LuSc3In4 in I4/mmm; GGA-PBEsol; near-Fermi-level density of states (DOS, window half-width ≈ 0.2 eV): 0.875 states/eV per atom
PdWSi2 in #123; LDA (VWN); near-Fermi-level density of states (DOS, window half-width ≈ 0.2 eV): 0.524 states/eV per atom; mean Fermi velocity ⟨v_F⟩: 4.116 10⁵ m/s